Relaxed structures from a DFT study of Cr on Ga's site at the As core of the Lomer edge dislocation in GaAs (F-43m)

They can include metastable forms and reference structures, such as a clean host or a free molecule. Learned potentials proposed many of the starting structures, and made any amorphous part.

The defect in the dipole's cell (As280CrGa279, net moment 3 μB), relaxed in r2SCAN:
560
Lattice="19.9079 -20.1493 -2.0116 19.9108 20.1493 1.9971 0 0 16.0337" pbc="T T T"
Ga 19.947 -18.003 -0.007
As 22.041 -16.565 -0.009
As 18.068 -16.513 -0.01
Ga 20.435 -12.251 -0.008
Ga 24.429 -12.284 -0.009
Ga 16.538 -12.144 -0.007
Ga 12.607 -12.019 0.01
As 26.509 -10.884 -0.01
As 18.526 -10.756 -0.006
As 22.449 -10.814 -0.009
As 10.615 -10.681 -0.006
As 14.615 -10.703 0.002
Ga 8.634 -6.677 -0.001
Ga 12.596 -6.676 -0.003
Ga 16.494 -6.568 -0.003
Ga 20.366 -6.476 -0.007
Ga 24.377 -6.467 -0.008
Ga 28.468 -6.377 -0.009
Ga 32.582 -6.377 -0.01
As 10.615 -5.362 -0.003
As 6.729 -5.225 -0.002
As 14.502 -5.225 -0.004
As 18.352 -5.04 -0.006
As 22.317 -5.028 -0.007
As 26.357 -4.973 -0.006
As 34.693 -4.973 -0.008
As 30.525 -4.853 -0.008
Ga 9.398 -1.237 -0.004
Ga 11.833 -1.237 -0.004
Ga 5.553 -0.822 -0.001
Ga 15.677 -0.821 -0.006
Ga 1.541 -0.743 0
Ga 19.691 -0.743 -0.007
Ga 23.726 -0.7 -0.009
Ga 37.324 -0.699 -0.014
Ga 27.817 -0.62 -0.011
Ga 33.234 -0.62 -0.013
As 30.524 4.354 1.858
As 19.553 -19.404 1.997
Ga 18.277 -15.1 1.997
Ga 22.25 -15.142 1.996
As 20.317 -13.675 1.996
As 24.341 -13.738 1.995
As 16.461 -13.519 1.998
Ga 18.526 -9.362 1.998
Ga 22.452 -9.367 1.995
Ga 26.499 -9.394 1.994
Ga 10.615 -9.341 2
Ga 14.617 -9.345 1.999
As 8.609 -8.021 2.001
As 12.621 -8.021 1.999
As 16.569 -7.942 1.998
As 20.467 -7.901 1.996
As 24.462 -7.929 1.995
As 28.511 -7.875 1.994
Ga 10.615 -4.029 2
Ga 6.846 -3.863 2.001
Ga 14.386 -3.863 1.999
Ga 18.159 -3.626 1.997
Ga 22.13 -3.595 1.996
Ga 26.223 -3.513 1.997
Ga 34.827 -3.513 1.995
Ga 30.525 -3.353 1.994
As 8.791 -2.511 2
As 12.439 -2.512 2
As 5.121 -2.214 2.003
As 16.11 -2.214 1.998
As 20.047 -2.149 1.997
As 24.058 -2.116 1.996
As 36.992 -2.116 1.991
As 28.225 -2.01 2
As 32.825 -2.01 1.998
Ga 8.182 1.91 2.002
Ga 13.049 1.911 1.999
Ga 4.052 2.099 2.004
Ga 17.18 2.099 1.997
Ga 21.194 2.146 1.996
Ga 25.135 2.207 1.992
Ga 35.917 2.208 1.987
Ga 28.812 2.718 1.97
Ga 32.239 2.721 1.97
As 10.616 3.107 2
As 6.239 3.468 2.002
As 14.993 3.467 1.999
As 19.099 3.583 1.997
As 23.072 3.635 1.994
As 26.77 3.938 1.988
As 34.281 3.94 1.986
Ga 8.599 7.718 2.001
Ga 12.634 7.718 2
Ga 16.712 7.865 1.999
Ga 20.707 7.897 1.997
Ga 24.603 8.004 1.994
Ga 28.534 8.13 2.009
As 10.617 9.243 2.001
As 14.632 9.265 2
As 18.692 9.334 1.999
As 22.616 9.393 1.996
As 26.525 9.445 2.002
Ga 24.648 13.581 1.998
Ga 16.765 13.681 2.001
Ga 20.776 13.672 1.998
As 18.825 15.122 1.999
As 22.789 15.108 1.998
Ga 19.947 -18.004 4.002
As 22.041 -16.566 4.001
As 18.069 -16.513 4.003
Ga 20.435 -12.251 4
Ga 24.429 -12.284 3.999
Ga 16.539 -12.144 4.003
Ga 12.608 -12.018 3.989
As 26.509 -10.885 3.998
As 18.526 -10.756 4.001
As 22.449 -10.814 3.999
As 10.615 -10.681 4.006
As 14.616 -10.702 3.995
Ga 8.634 -6.677 4.003
Ga 12.597 -6.676 4.001
Ga 16.494 -6.568 4
Ga 20.366 -6.476 4
Ga 24.377 -6.467 3.998
Ga 28.469 -6.376 3.997
Ga 32.581 -6.376 3.997
As 10.615 -5.362 4.003
As 6.729 -5.225 4.004
As 14.502 -5.225 4.002
As 18.352 -5.04 4
As 22.317 -5.028 4
As 26.357 -4.973 3.998
As 34.693 -4.973 3.996
As 30.525 -4.85 3.997
Ga 9.398 -1.237 4.004
Ga 11.833 -1.237 4.004
Ga 5.553 -0.822 4.006
Ga 15.677 -0.821 4.002
Ga 1.539 -0.742 4.007
Ga 19.692 -0.742 4.001
Ga 23.73 -0.695 3.999
Ga 37.32 -0.695 3.995
Ga 27.829 -0.588 3.998
Ga 33.222 -0.589 3.996
As 7.749 0.53 4.006
As 13.481 0.53 4.003
As 3.676 0.695 4.008
As 17.554 0.695 4.001
As 21.587 0.745 4
As 25.623 0.823 4
As 35.428 0.825 3.994
As 29.287 1.391 3.997
As 31.767 1.394 3.996
Ga 10.616 4.633 4.005
Ga 6.399 4.91 4.006
Ga 14.833 4.91 4.003
Ga 18.891 5.007 4.001
Ga 22.865 5.048 4.001
Ga 26.7 5.306 3.998
Cr 30.528 5.348 3.998
Ga 34.353 5.308 3.996
As 8.58 6.213 4.005
As 12.653 6.213 4.004
As 16.8 6.41 4.003
As 20.825 6.473 4.001
As 24.681 6.629 3.999
As 28.61 6.762 3.998
As 32.444 6.764 3.997
Ga 10.617 10.747 4.005
Ga 14.643 10.755 4.004
Ga 18.69 10.781 4.003
Ga 22.615 10.787 4
Ga 26.524 10.803 3.999
As 16.68 12.219 4.004
As 20.674 12.247 4.001
As 24.572 12.207 3.999
As 12.631 12.274 4.005
Ga 22.983 16.523 4.001
Ga 19.012 16.554 4.003
As 21.094 18 4.001
As 19.555 -19.406 6.006
Ga 18.29 -15.095 6.006
Ga 22.257 -15.142 6.005
As 20.327 -13.673 6.005
As 24.345 -13.738 6.003
As 16.476 -13.518 6.01
Ga 18.527 -9.361 6.005
Ga 22.452 -9.367 6.003
Ga 26.499 -9.394 6.002
Ga 10.615 -9.334 6.006
Ga 14.617 -9.343 5.996
As 8.608 -8.018 6.008
As 12.622 -8.017 6.006
As 16.571 -7.941 6
As 20.468 -7.901 6.004
As 24.463 -7.929 6.002
As 28.511 -7.875 6.001
Ga 10.615 -4.029 6.007
Ga 6.845 -3.863 6.008
Ga 14.386 -3.863 6.006
Ga 18.159 -3.626 6.003
Ga 22.13 -3.595 6.003
Ga 26.223 -3.513 5.999
Ga 34.827 -3.513 5.997
Ga 30.525 -3.353 6
As 8.791 -2.511 6.008
As 12.439 -2.513 6.008
As 5.121 -2.215 6.01
As 16.11 -2.214 6.005
As 20.048 -2.149 6.004
As 24.058 -2.116 6.003
As 36.991 -2.116 5.998
As 28.225 -2.01 5.996
As 32.825 -2.01 5.994
Ga 8.182 1.91 6.01
Ga 13.049 1.91 6.007
Ga 4.052 2.098 6.012
Ga 17.18 2.098 6.005
Ga 21.193 2.145 6.005
Ga 25.135 2.207 6.008
Ga 35.917 2.208 6.003
Ga 28.813 2.719 6.023
Ga 32.24 2.72 6.023
As 10.616 3.106 6.009
As 6.239 3.467 6.01
As 14.993 3.467 6.007
As 19.099 3.583 6.006
As 23.072 3.635 6.007
As 26.771 3.938 6.008
As 34.282 3.94 6.006
Ga 8.599 7.718 6.009
Ga 12.634 7.718 6.008
Ga 16.713 7.864 6.006
Ga 20.708 7.897 6.005
Ga 24.604 8.004 6.004
Ga 28.535 8.129 5.987
As 10.617 9.242 6.009
As 14.632 9.264 6.007
As 18.692 9.334 6.006
As 22.616 9.392 6.003
As 26.526 9.445 5.995
Ga 24.648 13.581 6
Ga 16.765 13.681 6.007
Ga 20.776 13.672 6.005
As 18.825 15.121 6.006
As 22.789 15.108 6.003
As 30.527 4.354 6.138
Ga 19.95 -18.005 8.01
As 22.044 -16.566 8.009
As 18.074 -16.513 8.01
Ga 24.431 -12.284 8.007
Ga 20.44 -12.249 8.009
Ga 16.546 -12.139 8.012
Ga 12.64 -11.96 8.02
As 26.511 -10.884 8.006
As 18.533 -10.753 8.011
As 22.453 -10.812 8.007
As 10.615 -10.668 8.016
As 14.646 -10.667 8.015
Ga 8.632 -6.675 8.011
Ga 12.598 -6.674 8.009
Ga 16.495 -6.566 8.005
Ga 20.367 -6.476 8.007
Ga 24.378 -6.467 8.005
Ga 28.468 -6.377 8.004
Ga 32.582 -6.377 8.003
As 10.615 -5.362 8.011
As 6.727 -5.224 8.012
As 14.503 -5.224 8.01
As 18.353 -5.039 8.006
As 22.317 -5.027 8.007
As 26.357 -4.973 8.002
As 34.693 -4.973 8
As 30.525 -4.852 8.002
Ga 9.398 -1.239 8.013
Ga 11.833 -1.239 8.013
Ga 5.553 -0.823 8.015
Ga 15.677 -0.822 8.01
Ga 1.541 -0.744 8.016
Ga 19.69 -0.744 8.009
Ga 23.726 -0.7 8.008
Ga 37.324 -0.699 8.004
Ga 27.817 -0.619 8.007
Ga 33.234 -0.62 8.006
As 7.75 0.529 8.014
As 13.48 0.529 8.011
As 3.677 0.694 8.016
As 17.554 0.694 8.009
As 21.584 0.743 8.009
As 25.621 0.815 8.01
As 35.43 0.816 8.005
As 29.284 1.343 8.008
As 31.77 1.344 8.007
Ga 10.616 4.633 8.013
Ga 6.402 4.91 8.015
Ga 14.831 4.91 8.011
Ga 18.885 5.007 8.01
Ga 22.852 5.053 8.01
Ga 26.682 5.309 8.013
Ga 34.371 5.31 8.011
As 8.581 6.213 8.013
As 12.652 6.213 8.012
As 16.795 6.411 8.011
As 20.814 6.475 8.01
As 24.665 6.63 8.011
As 28.513 6.846 8.026
As 32.54 6.847 8.024
Ga 10.617 10.748 8.012
Ga 14.643 10.755 8.011
Ga 18.69 10.781 8.01
Ga 22.615 10.787 8.007
Ga 26.524 10.804 7.996
As 16.679 12.219 8.01
As 20.673 12.248 8.008
As 24.571 12.208 8.001
As 12.631 12.274 8.011
Ga 22.983 16.523 8.007
Ga 19.012 16.554 8.009
As 21.094 18 8.008
Ga 30.527 5.604 8.133
As 19.555 -19.407 10.014
Ga 18.291 -15.095 10.013
Ga 22.257 -15.142 10.013
As 20.328 -13.673 10.013
As 24.346 -13.737 10.012
As 16.476 -13.518 10.015
Ga 18.532 -9.358 10.014
Ga 22.455 -9.366 10.011
Ga 26.5 -9.393 10.01
Ga 10.615 -9.324 10.017
Ga 14.633 -9.319 10.015
As 8.605 -8.012 10.018
As 12.625 -8.011 10.016
As 16.584 -7.925 10.015
As 20.472 -7.898 10.013
As 24.465 -7.928 10.01
As 28.512 -7.875 10.009
Ga 10.615 -4.031 10.017
Ga 6.845 -3.865 10.018
Ga 14.387 -3.864 10.016
Ga 18.157 -3.63 10.014
Ga 22.128 -3.598 10.012
Ga 26.219 -3.522 10.009
Ga 34.832 -3.523 10.007
Ga 30.525 -3.363 10.009
As 8.791 -2.513 10.017
As 12.439 -2.514 10.017
As 5.121 -2.215 10.019
As 16.11 -2.214 10.014
As 20.046 -2.152 10.014
As 24.057 -2.12 10.012
As 36.993 -2.12 10.007
As 28.221 -2.027 10.008
As 32.829 -2.028 10.007
Ga 8.182 1.909 10.019
Ga 13.049 1.91 10.015
Ga 4.054 2.097 10.021
Ga 17.179 2.097 10.014
Ga 21.19 2.144 10.013
Ga 25.128 2.204 10.014
Ga 35.925 2.205 10.009
Ga 28.786 2.67 10.017
Ga 32.267 2.672 10.016
As 10.616 3.107 10.017
As 6.24 3.467 10.019
As 14.992 3.467 10.015
As 19.097 3.583 10.014
As 23.067 3.635 10.014
As 26.769 3.93 10.013
As 34.284 3.932 10.011
Ga 8.6 7.718 10.018
Ga 12.633 7.718 10.016
Ga 16.71 7.865 10.015
Ga 20.702 7.899 10.014
Ga 24.595 8.009 10.013
Ga 28.502 8.188 10.018
As 10.617 9.243 10.017
As 14.63 9.265 10.016
As 18.688 9.336 10.015
As 22.608 9.396 10.013
As 26.495 9.481 10.015
Ga 24.647 13.582 10.005
Ga 16.765 13.681 10.013
Ga 20.775 13.673 10.013
As 18.824 15.122 10.013
As 22.788 15.109 10.01
As 30.526 4.255 10.066
Ga 19.95 -18.004 12.017
As 22.044 -16.566 12.017
As 18.074 -16.513 12.017
Ga 24.432 -12.283 12.016
Ga 20.44 -12.249 12.017
Ga 16.546 -12.139 12.017
Ga 12.64 -11.96 12.012
As 26.511 -10.883 12.015
As 18.533 -10.752 12.018
As 22.454 -10.811 12.016
As 10.615 -10.668 12.018
As 14.646 -10.667 12.016
Ga 8.632 -6.675 12.025
Ga 12.598 -6.674 12.022
Ga 16.495 -6.567 12.026
Ga 20.366 -6.476 12.018
Ga 24.377 -6.469 12.016
Ga 28.468 -6.379 12.015
Ga 32.583 -6.379 12.014
As 10.615 -5.362 12.023
As 6.727 -5.224 12.024
As 14.503 -5.224 12.022
As 18.353 -5.04 12.021
As 22.317 -5.028 12.017
As 26.356 -4.976 12.015
As 34.694 -4.976 12.013
As 30.525 -4.855 12.014
Ga 9.398 -1.239 12.021
Ga 11.833 -1.239 12.021
Ga 5.553 -0.823 12.024
Ga 15.677 -0.823 12.019
Ga 1.542 -0.745 12.024
Ga 19.689 -0.745 12.018
Ga 23.726 -0.701 12.016
Ga 37.325 -0.7 12.012
Ga 27.814 -0.632 12.015
Ga 33.236 -0.632 12.013
As 7.75 0.528 12.023
As 13.48 0.529 12.02
As 3.677 0.693 12.025
As 17.553 0.694 12.018
As 21.584 0.742 12.017
As 25.622 0.813 12.017
As 35.43 0.815 12.011
As 29.281 1.325 12.014
As 31.773 1.327 12.013
Ga 10.617 4.633 12.021
Ga 6.402 4.91 12.023
Ga 14.831 4.91 12.02
Ga 18.884 5.007 12.018
Ga 22.851 5.053 12.017
Ga 26.681 5.306 12.015
Ga 34.371 5.308 12.013
Ga 30.526 5.597 12.014
As 8.581 6.214 12.022
As 12.651 6.214 12.021
As 16.794 6.412 12.019
As 20.813 6.476 12.018
As 24.665 6.63 12.016
As 28.512 6.845 12.015
As 32.54 6.846 12.013
Ga 10.617 10.748 12.021
Ga 14.642 10.756 12.02
Ga 18.687 10.783 12.019
Ga 22.61 10.791 12.016
Ga 26.509 10.829 12.016
As 16.677 12.221 12.019
As 24.557 12.224 12.016
As 12.63 12.275 12.02
As 20.669 12.25 12.018
Ga 22.985 16.519 12.017
Ga 19.014 16.552 12.019
As 21.096 17.998 12.017
As 19.554 -19.405 14.022
Ga 18.29 -15.095 14.02
Ga 22.257 -15.142 14.021
As 20.327 -13.673 14.021
As 24.345 -13.737 14.02
As 16.476 -13.517 14.02
Ga 18.527 -9.361 14.024
Ga 22.453 -9.367 14.021
Ga 26.499 -9.394 14.02
Ga 10.615 -9.334 14.027
Ga 14.617 -9.343 14.035
As 8.607 -8.018 14.028
As 12.622 -8.017 14.026
As 16.57 -7.941 14.03
As 20.468 -7.9 14.023
As 24.463 -7.928 14.021
As 28.511 -7.875 14.02
Ga 10.615 -4.029 14.027
Ga 6.845 -3.863 14.028
Ga 14.386 -3.863 14.026
Ga 18.159 -3.626 14.024
Ga 22.128 -3.597 14.021
Ga 26.219 -3.522 14.021
Ga 34.832 -3.522 14.019
Ga 30.525 -3.364 14.02
As 8.791 -2.511 14.026
As 12.439 -2.513 14.026
As 5.121 -2.214 14.029
As 16.11 -2.213 14.024
As 20.047 -2.149 14.023
As 24.057 -2.12 14.021
As 36.993 -2.119 14.016
As 28.221 -2.028 14.021
As 32.829 -2.028 14.02
Ga 8.182 1.91 14.027
Ga 13.048 1.91 14.024
Ga 4.053 2.098 14.029
Ga 17.179 2.098 14.022
Ga 21.19 2.144 14.021
Ga 25.127 2.204 14.019
Ga 35.924 2.205 14.014
Ga 28.786 2.67 14.011
Ga 32.267 2.672 14.01
As 10.617 3.107 14.025
As 6.24 3.467 14.027
As 14.992 3.467 14.024
As 19.097 3.583 14.022
As 23.067 3.635 14.021
As 26.769 3.93 14.017
As 34.284 3.932 14.014
As 30.526 4.255 13.963
Ga 8.6 7.719 14.026
Ga 12.633 7.719 14.025
Ga 16.71 7.866 14.023
Ga 20.701 7.9 14.022
Ga 24.595 8.009 14.019
Ga 28.501 8.189 14.011
As 10.617 9.244 14.026
As 14.63 9.266 14.024
As 18.687 9.337 14.023
As 22.608 9.397 14.02
As 26.494 9.482 14.017
Ga 24.647 13.583 14.026
Ga 16.766 13.68 14.025
Ga 20.775 13.672 14.023
As 18.825 15.121 14.023
As 22.788 15.109 14.025
Ga 30.526 5.603 15.896
As 7.749 0.53 16.032
As 13.481 0.53 16.028
As 3.677 0.695 16.033
As 17.554 0.695 16.026
As 21.585 0.744 16.025
As 25.621 0.815 16.023
As 35.43 0.817 16.018
As 29.284 1.342 16.02
As 31.77 1.345 16.02
Ga 10.617 4.633 16.03
Ga 6.402 4.91 16.031
Ga 14.831 4.91 16.028
Ga 18.884 5.008 16.026
Ga 22.852 5.053 16.024
Ga 26.682 5.309 16.017
Ga 34.37 5.31 16.015
As 8.581 6.214 16.03
As 12.651 6.213 16.029
As 16.795 6.412 16.028
As 20.814 6.476 16.026
As 24.665 6.631 16.021
As 28.512 6.846 16.004
As 32.539 6.847 16.002
Ga 10.617 10.748 16.03
Ga 14.643 10.756 16.029
Ga 18.689 10.781 16.029
Ga 22.614 10.788 16.026
Ga 26.524 10.805 16.035
As 16.679 12.22 16.03
As 20.673 12.248 16.027
As 24.571 12.208 16.031
As 12.631 12.274 16.03
Ga 22.983 16.523 16.028
Ga 19.013 16.552 16.028
As 21.094 18 16.027
